| compound | space group | method | result |
|---|---|---|---|
| Ba2Au5Ga4 | Fmmm, orthorhombic | r2SCAN meta-GGA | interband ε2 (0.5 eV) 78; interband ε2 (0.75 eV) 47; interband ε2 (1 eV) 32; interband ε2 (1.25 eV) 25; interband ε2 (1.5 eV) 19; interband ε2 (2 eV) 15 |
| Zr2Au2Zn15 | R-3m, rhombohedral | r2SCAN meta-GGA | interband ε2 (0.5 eV) 83; interband ε2 (0.75 eV) 63; interband ε2 (1 eV) 35; interband ε2 (1.25 eV) 28; interband ε2 (1.5 eV) 24; interband ε2 (2 eV) 18 |
| SrCu3Ge2 | C2/m, monoclinic | r2SCAN meta-GGA | interband ε2 (0.5 eV) 57; interband ε2 (0.75 eV) 29; interband ε2 (1 eV) 21; interband ε2 (1.25 eV) 18; interband ε2 (1.5 eV) 18; interband ε2 (2 eV) 14 |
| ScNiPdSn | F-43m | r2SCAN meta-GGA | interband ε2 (0.5 eV) 42; interband ε2 (0.75 eV) 29; interband ε2 (1 eV) 18; interband ε2 (1.25 eV) 25; interband ε2 (1.5 eV) 22; interband ε2 (2 eV) 13 |
| Y4PdGe3 | Pmm2, orthorhombic | r2SCAN meta-GGA | interband ε2 (0.5 eV) 49; interband ε2 (0.75 eV) 39; interband ε2 (1 eV) 27; interband ε2 (1.25 eV) 21; interband ε2 (1.5 eV) 18; interband ε2 (2 eV) 15 |
| CaNi4Al8 | I4/mmm, tetragonal | r2SCAN meta-GGA | interband ε2 (3 eV) 20; interband ε2 (5 eV) 10 |
| FePd2Au | P4/mmm, tetragonal | r2SCAN meta-GGA | interband ε2 (0.5 eV) 41; interband ε2 (0.75 eV) 70; interband ε2 (1 eV) 58; interband ε2 (1.25 eV) 63; interband ε2 (1.5 eV) 56; interband ε2 (2 eV) 31 |
| Y5In3 | P6_3/mcm, hexagonal | r2SCAN meta-GGA | interband ε2 (3 eV) 7.6; interband ε2 (5 eV) 10 |
| BaAu6Ga2Ge2 | P-1, triclinic | r2SCAN meta-GGA | interband ε2 (0.5 eV) 57; interband ε2 (0.75 eV) 41; interband ε2 (1 eV) 38; interband ε2 (1.25 eV) 30; interband ε2 (1.5 eV) 28; interband ε2 (2 eV) 19 |
| TiTaC | P3m1, trigonal | r2SCAN meta-GGA | interband ε2 (0.5 eV) 15; interband ε2 (0.75 eV) 25; interband ε2 (1 eV) 25; interband ε2 (1.25 eV) 25; interband ε2 (1.5 eV) 19; interband ε2 (2 eV) 19 |
| CrRh2Ir5 | I4/mmm, tetragonal | r2SCAN meta-GGA | interband ε2 (3 eV) 22; interband ε2 (5 eV) 5.8 |
| PdAu3Ga3 | C2/m, monoclinic | r2SCAN meta-GGA | interband ε2 (0.5 eV) 72; interband ε2 (0.75 eV) 60; interband ε2 (1 eV) 52; interband ε2 (1.25 eV) 40; interband ε2 (1.5 eV) 36; interband ε2 (2 eV) 23 |
| Cu2MgMnS4 | I-42m, tetragonal | r2SCAN meta-GGA | interband ε2 (0.5 eV) 45; interband ε2 (0.75 eV) 20; interband ε2 (1 eV) 6.8; interband ε2 (1.25 eV) 2.9; interband ε2 (1.5 eV) 1.6; interband ε2 (2 eV) 0.81 |
| La3Y5Se8 | R-3m | r²SCAN+rVV10 | interband ε2 (0.5 eV) 14; interband ε2 (0.75 eV) 4.4; interband ε2 (1 eV) 2.6; interband ε2 (1.25 eV) 2.2; interband ε2 (1.5 eV) 2.1; interband ε2 (2 eV) 2.6 |
| ScCo4Zn8 | I4/mmm, tetragonal | r2SCAN meta-GGA | interband ε2 (0.5 eV) 74; interband ε2 (0.75 eV) 38; interband ε2 (1 eV) 25; interband ε2 (1.25 eV) 22; interband ε2 (1.5 eV) 22; interband ε2 (2 eV) 19 |
| Y3Bi2Te | P-3m1, trigonal | r²SCAN+rVV10 | interband ε2 (3 eV) 11; interband ε2 (5 eV) 9.1 |